{"compound": "gas-phase dissociation Sb(vinyl)Cl2 → Sb(vinyl)Cl + Cl", "method": "PBE0-D3(BJ)//ωB97X-D3(BJ)", "remark": "not checked against measurements", "energy required to break the bond at T = 0 K [eV]": 3.33}
{"compound": "the gas-phase dissociation InBr3(py) → InBr2(py) + Br", "system": "py: pyridine", "method": "B2GP-PLYP-D3(BJ)//ωB97X-D3(BJ)", "remark": "not checked against measurements", "energy required to break the bond at T = 0 K [eV]": 3.50}
{"compound": "the gas-phase dissociation SiOF(OH) → SiF(OH) + O", "method": "ωB97M-V//ωB97X-D3(BJ)", "remark": "not checked against measurements", "energy required to break the bond at T = 0 K [eV]": 5.35}
{"compound": "gas-phase dissociation TaCl4(OPh) → TaCl3(OPh) + Cl", "method": "ωB97M-V//ωB97X-D3(BJ)", "remark": "not checked against measurements", "energy required to break the bond at T = 0 K [eV]": 3.80}
{"compound": "cleavage of the SnH3–OH bond in gas-phase SnH3(OH)", "method": "PBE0-D3(BJ)//ωB97X-D3(BJ)", "remark": "not checked against measurements", "energy required to break the bond at T = 0 K [eV]": 3.70}
{"compound": "O atom loss from gaseous ZrOI2 to form ZrI2", "method": "ωB97M-V//ωB97X-D3(BJ)", "remark": "not checked against measurements", "energy required to break the bond at T = 0 K [eV]": 7.57}
{"compound": "gas-phase dissociation GaBr3(SMe2) → GaBr2(SMe2) + Br", "method": "PBE0-D3(BJ)//ωB97X-D3(BJ)", "remark": "not checked against measurements", "energy required to break the bond at T = 0 K [eV]": 3.73}
{"compound": "the gas-phase dissociation CuCl(NMe3) → Cu(NMe3) + Cl", "method": "ωB97M-V//ωB97X-D3(BJ)", "remark": "not checked against measurements", "energy required to break the bond at T = 0 K [eV]": 5.03}
{"compound": "the gas-phase dissociation HfCl3(NSi2H6) → HfCl3 + NSi2H6", "method": "r2SCAN-D4//ωB97X-D3(BJ)", "remark": "not checked against measurements", "energy required to break the bond at T = 0 K [eV]": 4.80}
{"compound": "Cl atom loss from gaseous GaCl3(PH3) to form GaCl2(PH3)", "method": "r2SCAN-D4//ωB97X-D3(BJ)", "remark": "not checked against measurements", "energy required to break the bond at T = 0 K [eV]": 4.27}
{"compound": "gas-phase dissociation MoCl2(NCMe)2 → MoCl(NCMe)2 + Cl", "system": "NCMe: acetonitrile", "method": "r2SCAN-D4//ωB97X-D3(BJ)", "remark": "not checked against measurements", "energy required to break the bond at T = 0 K [eV]": 4.55}
{"compound": "the gas-phase dissociation ZnMe2(NH3) → ZnMe2 + NH3", "method": "B2GP-PLYP-D3(BJ)//ωB97X-D3(BJ)", "remark": "not checked against measurements", "energy required to break the bond at T = 0 K [eV]": 0.25}
{"compound": "gas-phase dissociation AlH(NMe3) → Al(NMe3) + H", "method": "B2GP-PLYP-D3(BJ)//ωB97X-D3(BJ)", "remark": "not checked against measurements", "energy required to break the bond at T = 0 K [eV]": 3.04}
{"compound": "I atom loss from gaseous SiClBrI2 to form SiClBrI", "method": "r2SCAN-D4//ωB97X-D3(BJ)", "remark": "not checked against measurements", "energy required to break the bond at T = 0 K [eV]": 2.81}
{"compound": "gas-phase dissociation nBuNH2 → CH3CH2CH2CHNH2 + H", "system": "parent molecule: butylamine", "method": "CCSD(T)//ωB97X-D3(BJ)", "remark": "not checked against measurements", "energy required to break the bond at T = 0 K [eV]": 3.92}
{"compound": "gas-phase dissociation Et2O → CH3CH2OCH2 + CH3", "system": "parent molecule: diethyl ether", "method": "PBE0-D3(BJ)//ωB97X-D3(BJ)", "remark": "not checked against measurements", "energy required to break the bond at T = 0 K [eV]": 3.57}
{"compound": "gas-phase dissociation i-C3F7 → C3F6 + F", "system": "parent molecule: heptafluoroisopropyl radical", "method": "B2GP-PLYP-D3(BJ)//ωB97X-D3(BJ)", "remark": "not checked against measurements", "energy required to break the bond at T = 0 K [eV]": 2.78}
{"compound": "gas-phase dissociation tBuCl → CH3CCl(CH2)CH3 + H", "system": "parent molecule: tert-butyl chloride", "method": "ωB97M-V//ωB97X-D3(BJ)", "remark": "not checked against measurements", "energy required to break the bond at T = 0 K [eV]": 4.31}
{"compound": "cleavage of the ZrCl2–NH2 bond in gas-phase ZrCl2(NH2)", "method": "CCSD(T)//ωB97X-D3(BJ)", "remark": "not checked against measurements", "energy required to break the bond at T = 0 K [eV]": 4.60}
{"compound": "gas-phase dissociation SeH(iPr) → Se(iPr) + H", "method": "CCSD(T)//ωB97X-D3(BJ)", "remark": "not checked against measurements", "energy required to break the bond at T = 0 K [eV]": 3.22}
{"compound": "gas-phase dissociation nPrNH2 → NH2CH2CH2 + CH3", "system": "parent molecule: propylamine", "method": "r2SCAN-D4//ωB97X-D3(BJ)", "remark": "not checked against measurements", "energy required to break the bond at T = 0 K [eV]": 3.41}
{"compound": "Cl atom loss from gaseous AlCl2Br to form AlClBr", "method": "PBE0-D3(BJ)//ωB97X-D3(BJ)", "remark": "not checked against measurements", "energy required to break the bond at T = 0 K [eV]": 4.78}
{"compound": "I atom loss from gaseous WI6 to form WI5", "method": "B2GP-PLYP-D3(BJ)//ωB97X-D3(BJ)", "remark": "not checked against measurements; the neutral has a lower form", "energy required to break the bond at T = 0 K [eV]": 1.18}
{"compound": "the gas-phase dissociation SbH2(SiMe3) → SbH(SiMe3) + H", "method": "CCSD(T)//ωB97X-D3(BJ)", "remark": "not checked against measurements", "energy required to break the bond at T = 0 K [eV]": 2.77}